Simulation summary

1. a shorted capacitor of wurtzite Al0.67Sc0.33N (0001) between Pt(111) electrodes, 8 cation planes thick, ordered alloy with zigzag chains of the rarer cation, fcc Pt strained to fit the film, abrupt single-domain model, polarized from bottom to top, with one N vacancy in the outermost layer at the bottom interface, one per 55 Å², neutral cell: spin-polarized r2SCAN+rVV10 on geometries relaxed without spin (remark: not checked against measurements) E_f(vacancy) (vs. N₂ at 0 K, uncorrected) 1.20 eV
2. (111)-oriented polar orthorhombic HfO₂ (space group Pca2_1) between short-circuited (0001)-oriented ruthenium electrodes, 6 cation planes thick, hcp Ru strained to fit the film, abrupt single-domain model, polarization counted from cubic fluorite, polarized from bottom to top, with one O vacancy just above cation plane 1 from the bottom (by its place in the cubic fluorite), on a site that is threefold in the bulk, one per 45 Å², neutral cell: r2SCAN+rVV10 (remark: not checked against measurements; the vacancy moved to another sort of site, and these values are for that one) E_f(vacancy) (vs. O₂ at 0 K, uncorrected) 3.88 eV, number of electrons donated by the defect to the bottom electrode's own atoms (Bader analysis) 0.87, Bader electron transfer from the defect to the top electrode atoms 0.01
3. short-circuited W(110)/wurtzite AlN(0001)/W(110) capacitor, 8 cation planes thick, bcc W strained to fit the film, abrupt single-domain model, polarized from bottom to top, with one N vacancy in the outermost layer at the top interface, one per 42 Å², neutral cell: r2SCAN+rVV10 (remark: not checked against measurements) E_f(vacancy) (vs. N₂ at 0 K, uncorrected) 3.95 eV, number of electrons donated by the defect to the bottom electrode's own atoms (Bader analysis) 0.01, Bader electron transfer from the defect to the top electrode atoms 0.29
4. a shorted capacitor of wurtzite Al0.67Sc0.33N (0001) between Ti-ended TiN(111) electrodes, 8 cation planes thick, ordered alloy with zigzag chains of the rarer cation, rock-salt TiN strained to fit the film, abrupt single-domain model, polarized from bottom to top, with one N vacancy in the outermost layer at the top interface, one per 55 Å², neutral cell: PBEsol with a finer k-mesh on r2SCAN+rVV10 geometries (remark: not checked against measurements; the electrode is strained by up to 5.6%) E_f(vacancy) (vs. N₂ at 0 K, uncorrected) 2.91 eV